First-principles data

At the r2SCAN+rVV10 level, Tl4Nd3TmS8 (R-3m) shows an energy separation between the two highest valence bands of 0.60 eV.

At the DFT (r2SCAN) level, Nb2Co6B (Fm-3m) shows a volume of 11 Å3/atom.

According to DFT (r2SCAN), ScHfSi4 (Amm2) has an optical reflectivity R at 450 nm of 50 %, an optical reflectivity R at 550 nm of 55 %, an optical reflectivity R at 633 nm of 55 % and an optical reflectivity R at 650 nm of 55 %.

According to DFT (r2SCAN), Sc4CSe2 (Cmmm) has a 400–700 nm absorption cross section per volume of a sphere in water in the small-particle limit of 18 μm²/μm³ and a 700–1350 nm absorption cross section per volume of a sphere in water in the small-particle limit of 12 μm²/μm³.

At the r2SCAN+rVV10 shifted to the HSE06 gap level, MgHgSe2 (C2/m) shows a calculated blueshift of the absorption onset from the bandgap of 0.46 eV, a photon energy hν at the 10 per micron onset of direct absorption of 3.06 eV, a direct absorption coefficient at 589 nm of 0.00 per μm and a limiting efficiency of a 0.5-micrometre-thick solar cell based on the direct absorption spectrum of 14.0 %.

At the DFT (r2SCAN) level, Mg2PdAu (Fm-3m) shows a color coordinate L* of 84, a colour parameter a* of 6, a yellowness (b*) of -2 and a C* of 6.

According to r2SCAN+rVV10, La3Sb (Pm-3m) has an antimony 5p occupation number per atom of 3.5 and a mean energy of the filled antimony 5p states measured from the Fermi level of -2.82 eV.

At the DFT (r2SCAN) level, FeNi2Pt6 (Fmmm) shows a Fe local moment of 3.46 μB and a Ni local moment of 1.02 μB.

According to DFT (r2SCAN), TaNi7P2 (I4/mmm) has a formation energy of -0.4 eV per atom.

According to r2SCAN+rVV10, CsErSnI6 (P312) has an average Bader volume of Cs of 41.5 Å3, an average Bader volume of Er of 16.5 Å3, an average Bader volume of Sn of 25.1 Å3 and an average Bader volume of I of 55.2 Å3.

At the DFT (r2SCAN) level, MnSnS2 (R-3m) shows a logarithmic volume derivative of the magnetic moment of 0.59 and a bulk modulus of 59.3 GPa.

At the DFT (r2SCAN) level, MgPdCuIn (F-43m) shows an average Bader volume of Mg of 5.7 Å3, an average Bader volume of Pd of 22.9 Å3, an average Bader volume of Cu of 17.2 Å3 and an average Bader volume of In of 18.9 Å3.

At the r2SCAN+rVV10 level, Ba2SbO2SI (P2_1/m) shows a volume of 27 Å3/atom.

According to DFT (r2SCAN), SrTaO3 (Imma) has a product of resistivity and electron mean free path along the least favourable axis of 14.7 ×10⁻¹⁶ Ω m².

At the r2SCAN + SOC level, CsNaLaF5 (C2/c) shows a valence-band spin-splitting energy of 0.00 meV, a valence-band spin-splitting strength α_v of 0.00 eV Å, a conduction-band spin splitting Δ_c of 0.00 meV and a conduction band spin splitting parameter α_c of 0.00 eV Å.

According to DFT (r2SCAN), CoNi2Pt (Cm) has a cobalt 3d occupation number per atom of 7.7, a mean energy of the filled cobalt 3d states measured from the Fermi level of -2.68 eV, a nickel 3d occupation number per atom of 8.8, a mean energy of the filled nickel 3d states measured from the Fermi level of -2.21 eV, a platinum 5d occupation number per atom of 9.0 and a mean energy of the filled platinum 5d states measured from the Fermi level of -4.15 eV.

According to DFT (r2SCAN), Pd6AuBi3 (C2/m) has a bismuth 6p occupation number per atom of 3.1 and a mean energy of the filled bismuth 6p states measured from the Fermi level of -3.70 eV.

At the DFT (r2SCAN) level, Bi2Rh2O7 (Fd-3m) shows an average Bader volume of Bi of 16.1 Å3, an average Bader volume of Rh of 11.4 Å3 and an average Bader volume of O of 11.5 Å3.

At the DFT (r2SCAN) level, monoclinic erbium niobate shows a main component V_zz of the EFG tensor at Nb of -9.78 ×10²¹ V/m², an asymmetry parameter η of the Nb EFG tensor of 0.57, a size of the Nb NMR quadrupolar coupling C_Q of 75.7 MHz and a highest-frequency Nb NQR line of 12.3 MHz.

At the r2SCAN + SOC level, BaGaSbS4 (P2_1/m) shows a valence-band spin-splitting energy of 0.00 meV, a valence-band spin-splitting strength α_v of 0.00 eV Å, a conduction-band spin splitting Δ_c of 0.00 meV and a conduction band spin splitting parameter α_c of 0.00 eV Å.

According to r2SCAN + SOC, C17H20N2 (P2_1) has a r²SCAN bandgap including SOC of 2.78 eV.

According to r2SCAN+rVV10, C4N5S3 (P-1) has an electron effective mass at 5° from the a axis of 2.9 m_0, an effective electron mass along a direction 9° from [010] of 6.5 m_0 and a conduction-band effective mass normal to the (001) plane of 38 m_0.

At the r2SCAN+rVV10 level, CsLiI2 (Cmc2_1) shows a hull distance of 4 meV atom⁻¹, a cohesive energy per atom of 2.91 eV per atom, a mass per unit volume of 4.14 g/cc and a ΔE_f with SOC of -1.566 eV per atom.

At the DFT (r2SCAN) level, CaLaZn2Ga2 (P-3m1) shows a B_0 of 56 GPa.